First-principles data

According to r2SCAN, monoclinic silver cadmium oxide (AgCdO2) [C2/m, #12] has a net moment of 0.00 μB/atom.
At the r2SCAN level, orthorhombic potassium scandium fluoride (KScF4) [Amm2, #38] shows a net moment of 0.00 μB/atom.
At the r2SCAN level, cubic potassium nickel hydride (KNiH3) [Pm-3m, #221] shows a net moment of 0.00 μB/atom.
At the r2SCAN level, tetragonal Na3Nb(O2)4 [I-42m, #121] shows a net moment of 0.00 μB/atom.
According to r2SCAN+rVV10, Sb2Te2S [P21/m] has a net moment of 0.00 μB/atom.
At the PBE level, monoclinic NbS2Cl2 [C2/m, #12] shows a net moment of 0.00 μB/atom.
According to PBE, antiperovskite La3AlN [Pm-3m] has a net moment of 0.00 μB/atom.
At the r2SCAN level, tetragonal Li2SnSiS4 [I-42m, #121] shows a net moment of 0.00 μB/atom.